Relaxed structures from a DFT study of Co substituting for Ni at the coincidence interface of NiAl(110) with O-terminated α-quartz SiO2(0001)

They can include metastable forms and reference structures, such as a clean host or a free molecule. Learned potentials proposed many of the starting structures, and made any amorphous part.

A slab (Al92CoNi91O96Si40, net moment 3.9 μB), relaxed in r2SCAN with the first 54 atoms held:
320
Lattice="8.5906 0 0 0 20.2483 0 0 0 36.5" pbc="T T F"
Si 1.721 12.199 15.049
O 2.204 10.683 15.067
Si 1.805 7.101 15.336
Si 5.924 9.851 15.316
Si 1.688 17.089 15.341
Si 6.051 14.707 15.378
Si 6.151 19.43 15.353
Si 1.35 2.234 15.541
Si 5.831 4.633 15.468
O 5.475 0.411 16.125
O 1.165 8.38 16.137
O 6.087 8.532 16.229
O 5.422 11.062 16.289
O 6.557 13.489 16.318
O 2.344 15.921 16.283
O 1.01 3.581 16.354
O 2.326 6.003 16.386
O 5.229 15.69 16.383
O 0.728 17.831 16.438
O 6.41 18.176 16.367
O 6.87 3.853 16.504
Al 2.36 9.73 16.47
O 1.416 0.973 16.603
O 4.889 5.296 16.65
O 1.46 12.817 16.575
Al 8.49 4.444 17.481
Al 3.287 5 17.531
Al 5.874 12.322 17.498
Al 5.809 16.915 17.548
Al 3.006 16.685 17.829
Al 0.069 16.781 17.811
Al 0.117 0.612 17.944
Al 2.833 0.674 17.907
Al 5.644 0.659 17.853
Al 0.334 8.46 17.875
Al 0.188 12.48 17.932
Al 2.891 12.56 17.924
Ni 1.487 14.754 17.912
Al 5.774 8.43 17.958
Ni 4.417 14.513 18.017
Ni 7.367 14.653 18.017
Al 5.869 4.613 18.116
Ni 4.17 10.477 18.078
Ni 1.561 18.764 18.133
Ni 7.201 18.951 18.122
Ni 7.101 2.482 18.219
Ni 1.925 3.15 18.195
Ni 1.363 6.28 18.234
Ni 4.206 18.799 18.171
Ni 4.3 2.659 18.31
Ni 7.466 6.517 18.319
Ni 7.521 10.481 18.267
Ni 2.962 8.428 18.371
Ni 1.549 10.507 18.466
O 3.619 18.619 6.503
O 4.514 12.817 6.594
O 8.093 16.005 6.605
O 0.291 10.148 6.721
O 0.009 0.393 6.843
O 4.612 2.854 6.845
O 8.557 5.292 6.85
O 4.348 7.27 6.87
O 5.251 11.876 7.678
O 0.922 4.362 7.766
O 5.013 16.924 7.786
O 0.911 19.724 7.817
O 5.272 1.83 7.906
O 0.965 9.303 7.919
Si 7.526 16.323 8.049
Si 3.849 18.122 8.016
O 5.217 6.63 8.069
Si 4.05 12.869 8.143
Si 8.335 10.337 8.232
O 6.292 17.476 8.169
Si 8.287 0.369 8.429
Si 4.066 2.82 8.366
Si 8.296 5.2 8.44
Si 3.971 7.627 8.402
O 2.628 12.287 8.579
O 6.916 9.771 8.678
O 6.961 14.954 8.741
O 2.58 17.402 8.698
O 2.62 2.279 8.757
O 7.056 4.423 9.072
O 2.669 7.04 9.105
O 4.365 9.041 9.066
O 0.115 11.643 9.106
O 4.423 14.099 9.107
O 8.553 17.044 9.089
O 4.403 19.227 9.071
O 7.015 19.921 9.057
O 0.128 1.6 9.385
O 4.447 3.979 9.424
O 0.092 6.423 9.422
Si 5.734 9.573 9.749
Si 1.529 12.127 9.747
Si 5.807 14.618 9.795
Si 1.382 17.335 9.763
Si 5.695 19.638 9.929
Si 1.565 2.074 9.953
Si 5.845 4.386 10.13
Si 1.427 6.998 10.13
O 5.404 10.953 10.512
O 1.347 13.517 10.525
O 1.287 18.724 10.611
O 5.352 0.792 10.682
O 1.101 8.476 10.689
O 5.471 15.913 10.69
O 1.327 3.46 10.763
O 5.668 5.838 10.816
O 6.234 8.461 10.814
O 2.007 10.986 10.79
O 6.307 13.432 10.78
O 1.712 16.149 10.815
O 2.147 0.958 10.963
O 6 18.515 11.057
O 6.157 3.275 11.268
O 1.823 5.998 11.356
Si 1.655 9.666 11.636
Si 5.829 12.111 11.555
Si 1.588 14.736 11.551
Si 6.063 7.13 11.69
Si 5.788 17.074 11.746
Si 1.777 19.813 11.689
Si 5.725 1.824 11.849
Si 1.515 4.524 11.953
O 3.014 9.156 12.33
O 2.978 14.537 12.372
O 7.461 6.892 12.469
O 7.064 11.631 12.46
O 4.531 12.422 12.475
O 0.285 14.746 12.535
O 3.07 19.315 12.512
O 7.151 16.767 12.577
O 4.381 2.006 12.743
O 0.517 10.003 12.728
O 4.487 17.106 12.73
O 0.581 20.116 12.73
O 6.929 1.28 12.767
O 0.125 4.592 12.815
O 4.872 7.339 12.763
O 2.749 4.112 12.926
Si 3.886 13.626 13.338
Si 3.948 8.472 13.431
Si 8.174 15.881 13.443
Si 8.122 11.023 13.493
Si 3.876 18.369 13.533
Si 8.121 0.66 13.641
Si 8.047 5.869 13.561
Si 3.683 3.058 13.72
O 0.822 16.733 14.042
O 4.851 9.607 14.132
O 5.102 14.36 14.113
O 5.176 19.108 14.118
O 0.358 12.251 14.18
O 0.23 1.899 14.435
O 0.664 6.548 14.374
O 4.874 3.827 14.5
O 2.901 13.115 14.499
O 6.825 5.526 14.576
O 3.068 7.731 14.57
O 7.354 10.218 14.66
O 7.587 19.859 14.744
O 2.796 2.309 14.84
O 7.402 15.331 14.755
O 2.925 17.975 14.787
Ni 7.177 16.691 19.718
Ni 4.481 12.615 19.768
Ni 7.213 12.614 19.827
Ni 1.525 16.65 19.846
Ni 4.453 16.679 19.777
Ni 7.222 0.533 19.927
Al 0.119 14.62 19.902
Al 2.965 14.636 19.871
Al 5.852 14.645 19.9
Ni 1.517 0.439 19.988
Ni 4.359 0.493 19.994
Al 0.157 2.541 19.963
Ni 7.337 4.529 20.027
Ni 4.3 4.557 20.017
Al 5.812 6.529 20.04
Al 2.989 6.612 20.007
Ni 7.272 8.547 19.996
Al 5.837 10.588 19.981
Ni 1.552 12.592 20.019
Al 0.063 18.699 19.986
Al 5.801 18.743 19.991
Al 5.794 2.545 20.132
Ni 1.557 4.577 20.14
Ni 4.518 8.58 20.127
Al 2.918 18.69 20.057
Al 2.915 2.481 20.179
Al 0.156 6.57 20.218
Ni 1.479 8.593 20.245
Al 0.076 10.595 20.238
Al 3.061 10.558 20.168
Ni 1.545 14.633 21.886
Ni 7.243 14.645 21.922
Ni 4.416 14.659 21.893
Al 0.072 16.655 21.897
Al 2.972 16.655 21.901
Al 5.835 16.674 21.905
Al 0.078 0.475 22.004
Al 5.823 0.475 22.021
Ni 7.282 2.498 22.032
Al 0.079 12.639 22.013
Al 3.019 12.634 21.993
Al 5.821 12.637 21.953
Ni 1.487 18.681 22.016
Ni 4.401 18.679 21.996
Ni 7.248 18.696 22.009
Al 2.945 0.46 22.051
Ni 1.484 2.497 22.089
Ni 4.389 2.496 22.099
Al 0.103 4.528 22.118
Al 2.965 4.53 22.125
Al 5.828 4.521 22.074
Ni 4.408 6.54 22.052
Ni 7.231 6.525 22.096
Ni 1.588 6.558 22.138
Al 2.998 8.57 22.131
Al 5.864 8.562 22.104
Ni 1.571 10.609 22.134
Ni 4.456 10.601 22.112
Ni 7.203 10.623 22.11
Al 0.077 8.572 22.155
Al 2.968 14.646 23.945
Ni 1.537 16.662 23.916
Ni 7.25 0.473 24.049
Ni 1.562 12.611 24.024
Ni 7.22 12.629 24.042
Al 0.106 14.641 23.951
Al 5.821 14.656 23.953
Ni 4.396 16.683 23.957
Ni 7.245 16.667 23.984
Al 0.094 18.696 24.024
Al 2.944 18.699 24.009
Al 5.822 18.694 24.02
Ni 1.507 0.492 24.052
Ni 4.405 0.47 24.058
Al 0.085 2.515 24.104
Al 2.952 2.502 24.097
Al 5.841 2.491 24.101
Ni 4.416 4.503 24.135
Al 2.997 6.545 24.146
Al 5.82 6.541 24.139
Al 0.101 6.551 24.129
Ni 4.419 8.568 24.128
Ni 7.261 8.573 24.148
Al 0.096 10.603 24.096
Al 2.987 10.599 24.105
Al 5.837 10.606 24.126
Ni 4.42 12.621 24.088
Ni 1.528 4.545 24.153
Ni 7.251 4.532 24.162
Ni 1.538 8.578 24.16
Ni 4.358 14.68 25.939
Al 0.17 16.661 25.937
Al 0.095 12.631 25.993
Ni 1.547 14.626 25.977
Ni 7.278 14.667 25.957
Al 2.925 16.673 25.983
Al 5.798 16.669 26.027
Ni 4.335 18.694 25.997
Ni 7.283 18.666 26.022
Al 5.83 0.415 26.105
Al 0.102 0.482 26.057
Al 2.95 0.48 26.055
Ni 1.532 2.508 26.105
Ni 4.4 2.482 26.117
Ni 7.255 2.498 26.12
Al 2.975 4.519 26.148
Ni 1.567 6.564 26.128
Ni 7.243 6.558 26.136
Al 2.989 8.588 26.136
Al 5.819 8.587 26.139
Ni 1.528 10.599 26.1
Ni 4.407 10.613 26.089
Ni 7.265 10.612 26.103
Al 2.997 12.624 26.11
Ni 1.53 18.713 26.064
Al 5.819 4.527 26.183
Al 0.106 4.55 26.187
Ni 4.398 6.557 26.201
Al 0.103 8.552 26.182
Al 5.779 12.702 26.2
Ni 7.406 16.65 27.85
Ni 1.482 12.649 27.923
Ni 7.348 12.625 27.942
Ni 1.55 0.463 27.986
Ni 4.356 0.482 28.027
Ni 7.297 0.511 28.018
Ni 5.837 14.732 27.973
Co 4.319 16.605 27.959
Ni 1.484 16.691 28.035
Ni 5.771 18.555 27.979
Ni 1.572 4.486 28.069
Ni 0.119 6.477 28.105
Ni 1.572 8.641 28.088
Ni 4.387 8.672 28.072
Ni 7.242 8.661 28.088
Al 0.079 14.606 28.062
Al 3.001 14.591 28.077
Al 0.045 18.764 28.098
Al 0.121 2.484 28.224
Al 2.965 2.488 28.235
Al 5.818 2.464 28.166
Ni 7.25 4.493 28.157
Ni 4.363 4.577 28.167
Al 5.903 6.656 28.224
Al 0.115 10.664 28.215
Al 2.955 10.682 28.161
Al 5.845 10.659 28.154
Al 3.019 18.687 28.155
Al 2.879 6.59 28.271
Al 5.94 16.819 29.692
Al 5.863 20.006 29.714
Al 0.101 8.002 29.79
Al 0.013 16.686 29.947
Al 5.824 4.556 29.999

A slab (Al92CoNi91O96Si40, net moment 2.5 μB), relaxed in r2SCAN with the first 54 atoms held:
320
Lattice="8.5906 0 0 0 20.2483 0 0 0 36.5" pbc="T T F"
Si 1.721 12.199 15.049
O 2.204 10.683 15.067
Si 1.805 7.101 15.336
Si 5.924 9.851 15.316
Si 1.688 17.089 15.341
Si 6.051 14.707 15.378
Si 6.151 19.43 15.353
Si 1.35 2.234 15.541
Si 5.831 4.633 15.468
O 5.475 0.411 16.125
O 1.165 8.38 16.137
O 6.087 8.532 16.229
O 5.422 11.062 16.289
O 6.557 13.489 16.318
O 2.344 15.921 16.283
O 1.01 3.581 16.354
O 2.326 6.003 16.386
O 5.229 15.69 16.383
O 0.728 17.831 16.438
O 6.41 18.176 16.367
O 6.87 3.853 16.504
Al 2.36 9.73 16.47
O 1.416 0.973 16.603
O 4.889 5.296 16.65
O 1.46 12.817 16.575
Al 8.49 4.444 17.481
Al 3.287 5 17.531
Al 5.874 12.322 17.498
Al 5.809 16.915 17.548
Al 3.006 16.685 17.829
Al 0.069 16.781 17.811
Al 0.117 0.612 17.944
Al 2.833 0.674 17.907
Al 5.644 0.659 17.853
Al 0.334 8.46 17.875
Al 0.188 12.48 17.932
Al 2.891 12.56 17.924
Ni 1.487 14.754 17.912
Al 5.774 8.43 17.958
Ni 4.417 14.513 18.017
Ni 7.367 14.653 18.017
Al 5.869 4.613 18.116
Ni 4.17 10.477 18.078
Ni 1.561 18.764 18.133
Ni 7.201 18.951 18.122
Ni 7.101 2.482 18.219
Ni 1.925 3.15 18.195
Ni 1.363 6.28 18.234
Ni 4.206 18.799 18.171
Ni 4.3 2.659 18.31
Ni 7.466 6.517 18.319
Ni 7.521 10.481 18.267
Ni 2.962 8.428 18.371
Ni 1.549 10.507 18.466
O 3.62 18.617 6.502
O 4.513 12.819 6.593
O 8.094 16.004 6.606
O 0.291 10.148 6.721
O 0.008 0.393 6.843
O 4.613 2.855 6.846
O 8.557 5.292 6.849
O 4.348 7.27 6.87
O 5.25 11.877 7.676
O 0.922 4.362 7.765
O 5.014 16.924 7.787
O 0.912 19.724 7.817
O 5.272 1.83 7.907
O 0.965 9.303 7.919
Si 7.527 16.322 8.05
Si 3.85 18.122 8.015
O 5.217 6.63 8.069
Si 4.049 12.87 8.143
Si 8.335 10.337 8.233
O 6.293 17.475 8.171
Si 8.287 0.369 8.43
Si 4.066 2.82 8.366
Si 8.296 5.2 8.44
Si 3.971 7.627 8.402
O 2.628 12.287 8.579
O 6.915 9.772 8.677
O 6.962 14.954 8.743
O 2.581 17.402 8.698
O 2.621 2.279 8.757
O 7.056 4.423 9.072
O 2.668 7.04 9.105
O 4.365 9.04 9.066
O 0.115 11.643 9.105
O 4.423 14.099 9.107
O 8.554 17.044 9.09
O 4.404 19.229 9.069
O 7.016 19.919 9.059
O 0.129 1.6 9.385
O 4.447 3.98 9.425
O 0.092 6.423 9.422
Si 5.734 9.573 9.749
Si 1.528 12.128 9.747
Si 5.807 14.618 9.796
Si 1.383 17.335 9.763
Si 5.695 19.638 9.929
Si 1.565 2.074 9.953
Si 5.846 4.386 10.13
Si 1.427 6.998 10.13
O 5.403 10.953 10.513
O 1.347 13.518 10.525
O 1.288 18.725 10.61
O 5.352 0.792 10.682
O 1.101 8.476 10.689
O 5.47 15.913 10.691
O 1.327 3.46 10.763
O 5.669 5.838 10.816
O 6.234 8.461 10.814
O 2.006 10.986 10.79
O 6.307 13.432 10.78
O 1.714 16.149 10.815
O 2.147 0.959 10.963
O 5.999 18.515 11.058
O 6.157 3.275 11.268
O 1.823 5.999 11.356
Si 1.655 9.666 11.636
Si 5.829 12.111 11.556
Si 1.589 14.736 11.551
Si 6.063 7.13 11.69
Si 5.787 17.074 11.747
Si 1.777 19.813 11.689
Si 5.725 1.824 11.849
Si 1.515 4.524 11.953
O 3.014 9.156 12.33
O 2.978 14.537 12.372
O 7.461 6.893 12.469
O 7.064 11.631 12.46
O 4.531 12.421 12.476
O 0.285 14.747 12.534
O 3.07 19.316 12.513
O 7.15 16.767 12.577
O 4.381 2.006 12.743
O 0.517 10.003 12.729
O 4.487 17.105 12.73
O 0.58 20.116 12.729
O 6.928 1.28 12.767
O 0.124 4.592 12.815
O 4.872 7.339 12.763
O 2.749 4.113 12.926
Si 3.886 13.626 13.338
Si 3.948 8.472 13.431
Si 8.174 15.881 13.443
Si 8.122 11.023 13.493
Si 3.876 18.369 13.533
Si 8.121 0.66 13.641
Si 8.047 5.869 13.562
Si 3.683 3.058 13.72
O 0.822 16.733 14.042
O 4.851 9.607 14.132
O 5.102 14.36 14.114
O 5.176 19.107 14.118
O 0.359 12.251 14.18
O 0.23 1.899 14.435
O 0.664 6.548 14.374
O 4.873 3.827 14.5
O 2.901 13.115 14.5
O 6.825 5.527 14.576
O 3.068 7.731 14.569
O 7.354 10.218 14.66
O 7.588 19.859 14.744
O 2.796 2.309 14.84
O 7.402 15.331 14.755
O 2.925 17.975 14.787
Ni 7.176 16.691 19.72
Ni 4.482 12.613 19.765
Ni 7.213 12.614 19.827
Ni 1.525 16.65 19.849
Ni 4.453 16.679 19.779
Ni 7.222 0.533 19.925
Al 0.119 14.622 19.904
Al 2.966 14.637 19.873
Al 5.85 14.646 19.902
Ni 1.516 0.437 19.987
Ni 4.359 0.493 19.992
Al 0.158 2.541 19.961
Ni 7.338 4.53 20.027
Ni 4.301 4.556 20.019
Al 5.812 6.529 20.04
Al 2.99 6.612 20.008
Ni 7.273 8.548 19.996
Al 5.837 10.588 19.98
Ni 1.552 12.594 20.018
Al 0.062 18.698 19.987
Al 5.801 18.742 19.992
Al 5.795 2.546 20.13
Ni 1.558 4.578 20.14
Ni 4.519 8.581 20.126
Al 2.919 18.689 20.059
Al 2.914 2.481 20.177
Al 0.157 6.571 20.218
Ni 1.479 8.595 20.245
Al 0.077 10.596 20.237
Al 3.061 10.559 20.167
Ni 1.546 14.637 21.888
Ni 7.24 14.646 21.925
Ni 4.417 14.662 21.899
Al 0.066 16.656 21.9
Al 2.978 16.658 21.908
Al 5.833 16.676 21.913
Al 0.078 0.475 22.003
Al 2.944 0.461 22.047
Al 5.824 0.477 22.017
Ni 7.284 2.5 22.028
Al 0.079 12.641 22.012
Al 3.02 12.636 21.992
Al 5.82 12.638 21.953
Ni 1.486 18.68 22.017
Ni 4.404 18.684 22
Ni 7.245 18.697 22.013
Ni 1.484 2.498 22.086
Ni 4.389 2.5 22.091
Al 0.104 4.53 22.116
Al 2.964 4.532 22.125
Al 5.83 4.522 22.074
Ni 4.408 6.538 22.054
Ni 7.232 6.527 22.095
Ni 1.588 6.56 22.138
Al 3 8.571 22.13
Al 5.864 8.563 22.103
Ni 1.573 10.611 22.133
Ni 4.456 10.599 22.107
Ni 7.202 10.624 22.107
Al 0.077 8.574 22.154
Al 0.104 14.643 23.949
Al 2.97 14.651 23.946
Ni 1.533 16.666 23.909
Ni 1.512 0.494 24.049
Ni 4.402 0.478 24.042
Ni 7.248 0.475 24.045
Ni 1.564 12.613 24.022
Ni 7.217 12.632 24.041
Al 5.818 14.66 23.962
Ni 4.406 16.695 23.987
Ni 7.234 16.671 24.002
Al 0.09 18.698 24.025
Al 2.947 18.702 24.01
Al 5.822 18.696 24.031
Al 0.087 2.516 24.1
Al 2.951 2.505 24.093
Al 5.843 2.495 24.095
Ni 4.417 4.5 24.139
Al 2.998 6.546 24.146
Al 5.821 6.542 24.138
Al 0.101 6.554 24.128
Ni 4.42 8.569 24.127
Ni 7.26 8.576 24.146
Al 0.095 10.605 24.093
Al 2.989 10.601 24.103
Al 5.835 10.609 24.124
Ni 4.418 12.625 24.088
Ni 1.526 4.548 24.154
Ni 7.257 4.536 24.16
Ni 1.539 8.58 24.159
Al 0.174 16.66 25.929
Al 0.104 0.481 26.046
Al 0.095 12.63 25.99
Ni 1.547 14.621 25.971
Ni 4.352 14.684 25.953
Ni 7.283 14.671 25.951
Al 2.912 16.678 25.965
Ni 4.339 18.699 26.01
Ni 7.283 18.657 26.035
Al 5.835 0.42 26.086
Al 2.952 0.483 26.055
Ni 1.53 2.508 26.103
Ni 4.401 2.486 26.107
Ni 7.261 2.502 26.115
Al 2.975 4.519 26.146
Ni 1.567 6.565 26.126
Ni 7.244 6.556 26.136
Al 2.99 8.588 26.136
Al 5.821 8.586 26.139
Ni 1.528 10.598 26.098
Ni 4.408 10.612 26.088
Ni 7.264 10.614 26.101
Al 2.997 12.62 26.109
Al 5.783 16.669 26.101
Ni 1.528 18.715 26.054
Al 5.821 4.527 26.179
Al 0.108 4.552 26.193
Ni 4.399 6.558 26.199
Al 0.103 8.553 26.179
Al 5.779 12.706 26.202
Ni 1.482 12.64 27.922
Ni 7.349 12.614 27.94
Ni 7.457 16.661 27.857
Co 4.383 0.447 28.005
Ni 1.536 0.462 27.984
Ni 7.308 0.498 28.006
Ni 5.867 14.752 27.953
Ni 4.184 16.591 27.951
Ni 1.49 16.682 28.031
Ni 5.775 18.551 28.008
Ni 1.584 4.472 28.071
Ni 0.12 6.461 28.105
Ni 1.568 8.633 28.086
Ni 4.386 8.665 28.071
Ni 7.247 8.651 28.087
Al 0.075 14.594 28.06
Al 2.984 14.576 28.076
Al 0.061 18.765 28.104
Al 5.812 2.449 28.163
Al 0.121 2.481 28.223
Al 2.98 2.467 28.233
Ni 7.239 4.48 28.157
Ni 4.366 4.582 28.162
Al 5.904 6.65 28.223
Al 5.846 10.648 28.151
Al 0.116 10.656 28.214
Al 2.955 10.676 28.16
Al 3.016 18.684 28.164
Al 2.877 6.585 28.271
Al 5.865 16.696 29.572
Al 5.869 20.066 29.717
Al 0.102 7.986 29.79
Al 5.817 4.546 30.003
Al 0 16.674 29.953

A slab (Al92CoNi91O96Si40, net moment 2.8 μB), relaxed in r2SCAN with the first 54 atoms held:
320
Lattice="8.5906 0 0 0 20.2483 0 0 0 36.5" pbc="T T F"
Si 1.721 12.199 15.049
O 2.204 10.683 15.067
Si 1.805 7.101 15.336
Si 5.924 9.851 15.316
Si 1.688 17.089 15.341
Si 6.051 14.707 15.378
Si 6.151 19.43 15.353
Si 1.35 2.234 15.541
Si 5.831 4.633 15.468
O 5.475 0.411 16.125
O 1.165 8.38 16.137
O 6.087 8.532 16.229
O 5.422 11.062 16.289
O 6.557 13.489 16.318
O 2.344 15.921 16.283
O 1.01 3.581 16.354
O 2.326 6.003 16.386
O 5.229 15.69 16.383
O 0.728 17.831 16.438
O 6.41 18.176 16.367
O 6.87 3.853 16.504
Al 2.36 9.73 16.47
O 1.416 0.973 16.603
O 4.889 5.296 16.65
O 1.46 12.817 16.575
Al 8.49 4.444 17.481
Al 3.287 5 17.531
Al 5.874 12.322 17.498
Al 5.809 16.915 17.548
Al 3.006 16.685 17.829
Al 0.069 16.781 17.811
Al 0.117 0.612 17.944
Al 2.833 0.674 17.907
Al 5.644 0.659 17.853
Al 0.334 8.46 17.875
Al 0.188 12.48 17.932
Al 2.891 12.56 17.924
Ni 1.487 14.754 17.912
Al 5.774 8.43 17.958
Ni 4.417 14.513 18.017
Ni 7.367 14.653 18.017
Al 5.869 4.613 18.116
Ni 4.17 10.477 18.078
Ni 1.561 18.764 18.133
Ni 7.201 18.951 18.122
Ni 7.101 2.482 18.219
Ni 1.925 3.15 18.195
Ni 1.363 6.28 18.234
Ni 4.206 18.799 18.171
Ni 4.3 2.659 18.31
Ni 7.466 6.517 18.319
Ni 7.521 10.481 18.267
Ni 2.962 8.428 18.371
Ni 1.549 10.507 18.466
O 3.62 18.617 6.502
O 4.513 12.819 6.594
O 8.094 16.004 6.606
O 0.29 10.148 6.721
O 0.008 0.394 6.843
O 4.613 2.854 6.846
O 8.557 5.292 6.849
O 4.348 7.269 6.87
O 5.251 11.876 7.676
O 0.922 4.362 7.765
O 5.014 16.924 7.787
O 0.912 19.725 7.816
O 5.272 1.83 7.907
O 0.965 9.303 7.918
Si 3.85 18.122 8.015
O 5.217 6.63 8.069
Si 4.05 12.869 8.143
Si 7.527 16.322 8.05
Si 8.335 10.337 8.232
O 6.293 17.475 8.171
Si 8.287 0.369 8.43
Si 4.066 2.82 8.366
Si 8.296 5.201 8.44
Si 3.971 7.627 8.402
O 2.628 12.287 8.579
O 6.916 9.771 8.678
O 6.962 14.954 8.744
O 2.581 17.402 8.698
O 2.62 2.28 8.757
O 7.056 4.423 9.071
O 2.669 7.04 9.105
O 4.365 9.041 9.066
O 0.115 11.643 9.105
O 4.423 14.099 9.108
O 8.554 17.044 9.09
O 4.404 19.228 9.069
O 7.016 19.919 9.059
O 0.128 1.6 9.385
O 4.447 3.98 9.425
O 0.092 6.423 9.421
Si 5.734 9.573 9.749
Si 1.528 12.128 9.747
Si 5.807 14.618 9.796
Si 1.383 17.335 9.763
Si 5.695 19.638 9.929
Si 1.565 2.074 9.953
Si 5.846 4.386 10.13
Si 1.427 6.998 10.13
O 5.403 10.953 10.512
O 1.347 13.518 10.525
O 1.288 18.725 10.611
O 5.352 0.792 10.682
O 1.101 8.476 10.689
O 5.47 15.913 10.69
O 1.327 3.461 10.763
O 5.669 5.838 10.816
O 6.233 8.461 10.814
O 2.006 10.986 10.79
O 6.307 13.432 10.781
O 1.714 16.149 10.814
O 2.147 0.959 10.963
O 5.999 18.515 11.058
O 6.157 3.275 11.268
O 1.823 5.999 11.356
Si 1.655 9.666 11.635
Si 5.829 12.111 11.556
Si 1.589 14.736 11.551
Si 6.063 7.13 11.69
Si 5.787 17.074 11.747
Si 1.777 19.813 11.689
Si 5.725 1.824 11.849
Si 1.515 4.524 11.953
O 3.014 9.156 12.329
O 2.978 14.536 12.371
O 7.461 6.893 12.469
O 7.064 11.63 12.46
O 4.531 12.421 12.476
O 0.285 14.747 12.534
O 3.07 19.316 12.513
O 7.15 16.767 12.577
O 4.381 2.007 12.742
O 0.518 10.003 12.729
O 4.487 17.105 12.73
O 0.58 20.116 12.729
O 6.928 1.28 12.767
O 0.124 4.592 12.815
O 4.872 7.338 12.763
O 2.749 4.113 12.926
Si 3.886 13.626 13.338
Si 3.948 8.472 13.431
Si 8.174 15.881 13.443
Si 8.122 11.023 13.493
Si 3.876 18.369 13.533
Si 8.121 0.66 13.641
Si 8.047 5.869 13.562
Si 3.683 3.058 13.72
O 0.822 16.733 14.042
O 4.851 9.607 14.132
O 5.102 14.36 14.113
O 5.176 19.108 14.118
O 0.359 12.251 14.18
O 0.23 1.899 14.435
O 0.664 6.548 14.374
O 4.874 3.826 14.5
O 2.901 13.115 14.5
O 6.825 5.527 14.576
O 3.068 7.731 14.569
O 7.355 10.218 14.66
O 7.587 19.859 14.744
O 2.796 2.309 14.84
O 7.402 15.331 14.755
O 2.925 17.975 14.787
Ni 7.176 16.69 19.719
Ni 4.481 12.614 19.767
Ni 7.213 12.614 19.826
Ni 1.525 16.649 19.847
Ni 4.454 16.68 19.777
Ni 7.222 0.533 19.926
Al 0.119 14.62 19.903
Al 2.966 14.636 19.872
Al 5.851 14.645 19.901
Ni 1.517 0.437 19.987
Ni 4.359 0.491 19.992
Al 0.158 2.54 19.962
Ni 7.338 4.529 20.026
Ni 4.301 4.555 20.019
Al 5.811 6.529 20.039
Al 2.989 6.612 20.006
Ni 7.272 8.547 19.998
Al 5.837 10.588 19.981
Ni 1.553 12.592 20.019
Al 0.062 18.698 19.987
Al 5.801 18.742 19.991
Al 5.795 2.545 20.13
Ni 1.557 4.577 20.139
Ni 4.518 8.579 20.128
Al 2.919 18.689 20.058
Al 2.914 2.479 20.177
Al 0.156 6.57 20.218
Ni 1.479 8.593 20.246
Al 0.077 10.595 20.238
Al 3.061 10.557 20.168
Ni 1.546 14.633 21.886
Ni 7.239 14.641 21.922
Ni 4.417 14.655 21.895
Al 0.066 16.653 21.898
Al 2.978 16.654 21.903
Al 5.834 16.672 21.91
Al 0.077 0.473 22.003
Al 2.946 0.459 22.048
Al 5.823 0.475 22.019
Ni 7.282 2.498 22.03
Al 0.079 12.637 22.012
Al 3.02 12.631 21.993
Al 5.82 12.633 21.954
Ni 1.487 18.677 22.015
Ni 4.405 18.68 21.998
Ni 7.245 18.694 22.012
Ni 1.484 2.496 22.088
Ni 4.389 2.5 22.095
Al 0.104 4.527 22.115
Al 2.965 4.53 22.124
Al 5.828 4.521 22.072
Ni 4.407 6.54 22.052
Ni 7.23 6.524 22.094
Ni 1.59 6.558 22.136
Al 2.998 8.569 22.132
Al 5.865 8.56 22.105
Ni 1.572 10.607 22.135
Ni 4.456 10.593 22.11
Ni 7.203 10.619 22.11
Al 0.077 8.571 22.158
Al 0.103 14.64 23.946
Al 2.972 14.643 23.943
Ni 1.535 16.659 23.904
Ni 1.508 0.491 24.048
Ni 4.406 0.472 24.048
Ni 7.249 0.472 24.048
Ni 1.562 12.609 24.021
Ni 7.219 12.626 24.04
Al 5.818 14.653 23.96
Ni 4.405 16.683 23.974
Ni 7.234 16.666 23.997
Al 0.093 18.694 24.022
Al 2.946 18.697 24.006
Al 5.822 18.691 24.03
Al 0.085 2.512 24.102
Al 2.953 2.501 24.095
Al 5.84 2.49 24.098
Ni 4.416 4.506 24.139
Al 0.102 6.549 24.12
Al 2.997 6.544 24.148
Al 5.819 6.54 24.138
Ni 4.419 8.563 24.127
Al 0.096 10.601 24.098
Al 2.985 10.595 24.107
Al 5.837 10.603 24.127
Ni 4.419 12.612 24.095
Ni 1.528 4.541 24.151
Ni 7.252 4.531 24.155
Ni 1.541 8.576 24.167
Ni 7.258 8.572 24.154
Ni 7.285 14.67 25.948
Al 0.177 16.659 25.925
Al 2.951 0.478 26.047
Al 0.095 12.63 25.987
Ni 1.547 14.62 25.966
Ni 4.352 14.683 25.952
Al 2.912 16.674 25.96
Ni 4.333 18.691 26.005
Ni 7.295 18.658 26.026
Al 5.83 0.409 26.099
Al 0.102 0.479 26.055
Ni 1.534 2.501 26.104
Ni 4.4 2.475 26.112
Ni 7.253 2.492 26.116
Ni 1.556 6.56 26.118
Ni 7.253 6.552 26.122
Ni 1.527 10.597 26.107
Ni 4.407 10.604 26.084
Ni 7.264 10.614 26.108
Al 2.997 12.617 26.108
Al 5.785 16.663 26.09
Ni 1.533 18.715 26.056
Al 0.106 4.541 26.18
Al 2.974 4.514 26.15
Al 5.821 4.521 26.181
Ni 4.399 6.545 26.201
Al 0.102 8.552 26.181
Al 2.993 8.582 26.153
Al 5.816 8.581 26.152
Al 5.779 12.705 26.199
Ni 1.48 12.647 27.919
Ni 7.351 12.624 27.935
Ni 4.183 16.592 27.946
Ni 7.458 16.665 27.853
Ni 1.56 0.461 27.982
Ni 4.353 0.474 28.018
Ni 7.289 0.493 28.018
Ni 5.869 14.759 27.953
Ni 1.492 16.686 28.031
Ni 5.787 18.537 27.963
Ni 1.562 4.472 28.067
Ni 7.257 4.476 28.15
Ni 0.116 6.462 28.102
Ni 1.55 8.642 28.098
Co 4.391 8.682 28.137
Ni 7.258 8.662 28.095
Al 0.077 14.601 28.057
Al 2.986 14.576 28.074
Al 0.068 18.771 28.1
Al 0.119 2.467 28.219
Al 2.969 2.487 28.233
Al 5.817 2.458 28.163
Ni 4.368 4.579 28.171
Al 5.931 6.639 28.209
Al 0.114 10.668 28.219
Al 2.961 10.694 28.177
Al 5.84 10.67 28.167
Al 3.025 18.685 28.163
Al 2.856 6.576 28.254
Al 5.862 16.727 29.57
Al 5.844 19.987 29.699
Al 0.093 7.966 29.802
Al 5.838 4.551 29.999
Al 8.587 16.685 29.951
